Simulation summary

Crystal, Method, Remark, Adatom-surface atom exchange rate per path at 25 °C [s⁻¹], Adatom-surface atom exchange rate per path at 100 °C [s⁻¹], Adatom-surface atom exchange rate per path at 250 °C [s⁻¹], Adatom-surface atom exchange rate per path at 400 °C [s⁻¹]
single Ru adatom on the W_0.75Si_0.25 top layer of W(110), transition-state theory on r2SCAN+rVV10, "not checked against measurements; the added element's arrangement is assumed; the prefactor is assumed, and may be tenfold off", 610, 54000, 9.1e+06, 1.6e+08
a single Ru adatom on Cu(111) with Si in a quarter of its top layer, transition-state theory on PBEsol with r2SCAN+rVV10's prefactor, "not checked against measurements; functionals disagree on its spin; the added element's arrangement is assumed; the prefactor is assumed, and may be tenfold off", 4e-06, 0.017, 230, 45000
single Co adatom on Mo(110) covered by one pseudomorphic Ag layer, transition-state theory on r2SCAN+rVV10, "not checked against measurements; the clean slab's structure differs between functionals; the added element's arrangement is assumed; the prefactor is assumed, and may be tenfold off", 0.0057, 5.0, 11000, 820000